crystal	space group	theory	remark	me* [m_0]
Sb4Se4TeS	P2/m	r²SCAN+rVV10	doubtful: the gap is so narrow that the bands may be inverted	0.14